Compound & Symmetry & Method & Result \\
\hline
CuIr$_{3}$Si$_{4}$Y$_{2}$ & P-4m2, tetragonal & r2SCAN & unscreened Drude plasma energy 4.37 eV; smallest eigenvalue of the unscreened plasma frequency tensor 2.63 eV; energy of the lowest-lying plasmon 18.92 eV; plasmonic quality factor −ε$_{1}$/ε$_{2}$ at 633 nm 0.74; percentage of solar radiation absorbed by an opaque slab 38 %; daylight transmission at 10 nm thickness 38 % \\
nisbite (nickel diantimonide) & - & r2SCAN & unscreened Drude plasma energy 4.90 eV; smallest eigenvalue of the unscreened plasma frequency tensor 4.42 eV; energy of the lowest-lying plasmon 17.15 eV; percentage of solar radiation absorbed by an opaque slab 39 %; daylight transmission at 10 nm thickness 12 %; width of the energy range where the principal components of Re ε differ in sign 0.00 eV \\
Ag$_{2}$Al$_{2}$Y & I4/mmm, tetragonal & r2SCAN & unscreened Drude plasma energy 6.22 eV; smallest eigenvalue of the unscreened plasma frequency tensor 5.48 eV; energy of the lowest-lying plasmon 12.33 eV; plasmonic quality factor −ε$_{1}$/ε$_{2}$ at 633 nm 0.36; percentage of solar radiation absorbed by an opaque slab 36 %; daylight transmission at 10 nm thickness 34 % \\
Hf$_{5}$Ru$_{4}$Ta & P4/mmm, tetragonal & r2SCAN & unscreened Drude plasma energy 4.11 eV; smallest eigenvalue of the unscreened plasma frequency tensor 3.00 eV; energy of the lowest-lying plasmon 15.53 eV; percentage of solar radiation absorbed by an opaque slab 44 %; daylight transmission at 10 nm thickness 22 %; width of the energy range where the principal components of Re ε differ in sign 0.00 eV \\
Ba4Zn3In & I4/mmm & r2SCAN & unscreened Drude plasma energy 3.67 eV; energy of the lowest-lying plasmon 3.56 eV; optical transparency window width ΔE above the plasmon 0.00 eV; plasmonic quality factor −ε$_{1}$/ε$_{2}$ at 633 nm 0.50; percentage of solar radiation absorbed by an opaque slab 36 %; daylight transmission at 10 nm thickness 35 % \\
Au$_{4}$In$_{3}$MgSr$_{2}$ & P-4m2, tetragonal & r2SCAN & unscreened Drude plasma energy 4.77 eV; smallest eigenvalue of the unscreened plasma frequency tensor 4.22 eV; energy of the lowest-lying plasmon 8.94 eV; plasmonic quality factor −ε$_{1}$/ε$_{2}$ at 633 nm 0.96; percentage of solar radiation absorbed by an opaque slab 30 %; daylight transmission at 10 nm thickness 33 % \\
AlIn$_{3}$La$_{2}$ & Fmmm, orthorhombic & r2SCAN & unscreened Drude plasma energy 3.78 eV; smallest eigenvalue of the unscreened plasma frequency tensor 3.39 eV; energy of the lowest-lying plasmon 12.48 eV; plasmonic quality factor −ε$_{1}$/ε$_{2}$ at 633 nm 0.26; percentage of solar radiation absorbed by an opaque slab 44 %; daylight transmission at 10 nm thickness 28 % \\
Ag$_{3}$Au$_{4}$Ga & I4/mmm, tetragonal & r2SCAN & unscreened Drude plasma energy 7.11 eV; smallest eigenvalue of the unscreened plasma frequency tensor 5.93 eV; plasmonic quality factor −ε$_{1}$/ε$_{2}$ at 633 nm 2.2; percentage of solar radiation absorbed by an opaque slab 20 %; daylight transmission at 10 nm thickness 40 %; width of the energy range where the principal components of Re ε differ in sign 0.00 eV \\
BaRuIrSi2 & I-4m2 & r2SCAN & unscreened Drude plasma energy 3.61 eV; smallest eigenvalue of the unscreened plasma frequency tensor 3.11 eV; energy of the lowest-lying plasmon 13.08 eV; percentage of solar radiation absorbed by an opaque slab 54 %; daylight transmission at 10 nm thickness 36 %; width of the energy range where the principal components of Re ε differ in sign 0.04 eV \\
Fe$_{2}$PtTa & I-4m2, tetragonal & r2SCAN & unscreened Drude plasma energy 4.35 eV; smallest eigenvalue of the unscreened plasma frequency tensor 4.04 eV; energy of the lowest-lying plasmon 14.05 eV; percentage of solar radiation absorbed by an opaque slab 45 %; daylight transmission at 10 nm thickness 18 %; width of the energy range where the principal components of Re ε differ in sign 0.00 eV \\
CoIr$_{4}$V$_{4}$ & I4/mmm, tetragonal & r2SCAN & unscreened Drude plasma energy 3.77 eV; smallest eigenvalue of the unscreened plasma frequency tensor 3.11 eV; percentage of solar radiation absorbed by an opaque slab 36 %; daylight transmission at 10 nm thickness 8 %; width of the energy range where the principal components of Re ε differ in sign 0.00 eV; mean imaginary part of the interband dielectric function from 800 to 2500 nm 49 \\
Zr2As & Pnma & r2SCAN & unscreened Drude plasma energy 2.62 eV; smallest eigenvalue of the unscreened plasma frequency tensor 2.28 eV; energy of the lowest-lying plasmon 18.30 eV; percentage of solar radiation absorbed by an opaque slab 46 %; daylight transmission at 10 nm thickness 27 %; width of the energy range where the principal components of Re ε differ in sign 0.00 eV \\
In$_{3}$La$_{2}$Zn$_{3}$ & Pmmm, orthorhombic & r2SCAN & unscreened Drude plasma energy 4.10 eV; smallest eigenvalue of the unscreened plasma frequency tensor 3.33 eV; energy of the lowest-lying plasmon 12.01 eV; plasmonic quality factor −ε$_{1}$/ε$_{2}$ at 633 nm 0.89; percentage of solar radiation absorbed by an opaque slab 30 %; daylight transmission at 10 nm thickness 24 % \\
BaNiSr$_{2}$ & Cmcm, orthorhombic & r2SCAN+rVV10 & unscreened Drude plasma energy 1.84 eV; smallest eigenvalue of the unscreened plasma frequency tensor 1.75 eV; energy of the lowest-lying plasmon 6.55 eV; plasmonic quality factor −ε$_{1}$/ε$_{2}$ at 633 nm 0.47; percentage of solar radiation absorbed by an opaque slab 42 %; daylight transmission at 10 nm thickness 39 % \\
Sc5MgP6 & C2/m & r2SCAN & unscreened Drude plasma energy 2.94 eV; energy of the lowest-lying plasmon 17.49 eV; interband absorption onset energy 0.37 eV; percentage of solar radiation absorbed by an opaque slab 60 %; daylight transmission at 10 nm thickness 41 %; width of the energy range where the principal components of Re ε differ in sign 0.00 eV \\
AgAu$_{3}$Mg$_{4}$Sr$_{2}$ & P-4m2, tetragonal & r2SCAN & unscreened Drude plasma energy 4.91 eV; smallest eigenvalue of the unscreened plasma frequency tensor 4.11 eV; energy of the lowest-lying plasmon 4.17 eV; optical transparency window width ΔE above the plasmon 0.00 eV; plasmonic quality factor −ε$_{1}$/ε$_{2}$ at 633 nm 1.4; percentage of solar radiation absorbed by an opaque slab 22 % \\
Ir$_{6}$PtW$_{5}$ & Immm, orthorhombic & r2SCAN & unscreened Drude plasma energy 4.06 eV; smallest eigenvalue of the unscreened plasma frequency tensor 3.19 eV; energy of the lowest-lying plasmon 9.22 eV; plasmonic quality factor −ε$_{1}$/ε$_{2}$ at 633 nm 0.01; percentage of solar radiation absorbed by an opaque slab 34 %; daylight transmission at 10 nm thickness 12 % \\
Al$_{3}$Ru$_{2}$Zn & P4/mmm, tetragonal & r2SCAN & unscreened Drude plasma energy 5.10 eV; smallest eigenvalue of the unscreened plasma frequency tensor 4.20 eV; energy of the lowest-lying plasmon 19.61 eV; percentage of solar radiation absorbed by an opaque slab 46 %; daylight transmission at 10 nm thickness 26 %; width of the energy range where the principal components of Re ε differ in sign 0.00 eV \\
Sr4Tl2N & I41/amd & r2SCAN & unscreened Drude plasma energy 2.26 eV; smallest eigenvalue of the unscreened plasma frequency tensor 1.04 eV; energy of the lowest-lying plasmon 6.89 eV; plasmonic quality factor −ε$_{1}$/ε$_{2}$ at 633 nm 0.06; percentage of solar radiation absorbed by an opaque slab 52 %; daylight transmission at 10 nm thickness 32 % \\
Pd$_{5}$SiY$_{3}$ & Imma, orthorhombic & r2SCAN & unscreened Drude plasma energy 2.97 eV; smallest eigenvalue of the unscreened plasma frequency tensor 2.42 eV; energy of the lowest-lying plasmon 11.13 eV; plasmonic quality factor −ε$_{1}$/ε$_{2}$ at 633 nm 0.16; percentage of solar radiation absorbed by an opaque slab 44 %; daylight transmission at 10 nm thickness 32 % \\
Sr2Ir3Ge & R-3m & r2SCAN & unscreened Drude plasma energy 3.76 eV; smallest eigenvalue of the unscreened plasma frequency tensor 3.69 eV; energy of the lowest-lying plasmon 12.94 eV; plasmonic quality factor −ε$_{1}$/ε$_{2}$ at 633 nm 0.53; percentage of solar radiation absorbed by an opaque slab 35 %; daylight transmission at 10 nm thickness 24 % \\
Ir$_{2}$NiSc & P4/mmm, tetragonal & r2SCAN & unscreened Drude plasma energy 5.96 eV; smallest eigenvalue of the unscreened plasma frequency tensor 5.06 eV; energy of the lowest-lying plasmon 13.06 eV; plasmonic quality factor −ε$_{1}$/ε$_{2}$ at 633 nm 0.29; percentage of solar radiation absorbed by an opaque slab 33 %; daylight transmission at 10 nm thickness 17 % \\
Pt$_{6}$ScY & P4/mmm, tetragonal & r2SCAN & unscreened Drude plasma energy 4.66 eV; smallest eigenvalue of the unscreened plasma frequency tensor 4.33 eV; energy of the lowest-lying plasmon 12.38 eV; percentage of solar radiation absorbed by an opaque slab 43 %; daylight transmission at 10 nm thickness 11 %; width of the energy range where the principal components of Re ε differ in sign 0.00 eV \\
Au$_{7}$Cu$_{2}$Pd$_{3}$ & Fmmm, orthorhombic & r2SCAN & unscreened Drude plasma energy 6.95 eV; smallest eigenvalue of the unscreened plasma frequency tensor 6.70 eV; plasmonic quality factor −ε$_{1}$/ε$_{2}$ at 633 nm 0.50; percentage of solar radiation absorbed by an opaque slab 32 %; daylight transmission at 10 nm thickness 32 %; width of the energy range where the principal components of Re ε differ in sign 0.00 eV \\